Simulation summary

1. ordered Cs0.5Na0.5SnCl3 (R3): PET-MAD-S 1.6 (machine-learned potential) bulk modulus 9 GPa
2. Ba$_2$OPo (P4/nmm, tetragonal): PET-MAD-S 1.6 (machine-learned potential) bulk modulus 39 GPa